When the etch step (*O)3SiF + HF(g) + NH3(g) → (*O)2SiF2 + *OH + NH3(g) (HF breaking the Si-O back bond, with NH3 as the proton's relay) on amorphous SiO2 surface with an OH density of 4.1 nm⁻² (at a site where one Si atom starts bonded to F at 1.59, O at 1.60, O at 1.63, O at 1.63 Å, 1.45 nm² cell) is calculated with ωB97M-V//r²SCAN+rVV10 (remark: not checked against measurements; a proton is already shared or passed in the adsorbed state; one patch of a glass that a learned potential made; one site of one small amorphous model; the reference surface relaxed to a lower form; the surface is metastable, as it has a lower form), the total adsorption energy of both molecules before reaction, negative if bound is -1.49 eV.